Computed values

According to r²SCAN+U, MnCuK₂F₆ [P4/m] (remark: the magnetic order is undecided) has a net moment of 0.40 μB per atom. According to DFT (r2SCAN), NbLi₂H₇ [P2₁/m] has a net moment of 0.00 μB per atom.